First-principles data

BiSb3SeTe5 [#8] was studied in r2SCAN+rVV10 (remark: doubtful: it includes the strain energy of another functional's geometry), where its formation energy equals -0.17 eV per atom.
Within DFT-PBE, Al6As2PSb3 [#25] is found to have a mean electron effective mass of 0.26 electron masses.
A sheet of MnFeSSe [#25] (2 layers thick) was studied in DFT-r2SCAN (remark: doubtful: the cells may be in different spin or electronic states, so their differences needn't come from the stated change), where its density of states within about 0.2 eV of the Fermi level equals 0.743 states/eV per atom, its spin polarisation near the Fermi level equals -19.46 % and its largest spin moment on one atom equals 3.599 μB.
Within DFT-PBE, the (110) surface of Hf [Fm-3m] (9.4 Å film) (remark: doubtful: it includes the strain energy of another functional's geometry) is found to have a surface energy of 1.89 J/m².
Hg3AsSe3SI [#186] was studied in PBEsol+D3(BJ), where its hole mass (harmonic mean over directions) equals 1.277 m_e.
A sheet of PbSnO2 [P4mm] (1 layer) was studied in DFT (LDA), where its calculated smallest direct gap equals 2.539 eV.
MgTiN2 (001) [#62] (3.6 Å slab) was studied in DFT-r2SCAN (remark: doubtful: it includes the strain energy of another functional's geometry), where its surface energy equals 1.54 J/m².
Within DFT-PBEsol, SnGeO4 [P21/c] is found to have a lattice constant a of 4.911 Å, a lattice constant b of 4.907 Å, a lattice constant c of 4.927 Å, a density of 7.153 g/cm³, a mean distance to the nearest neighbour of 1.925 Å and a β of the conventional cell of 93.25 °.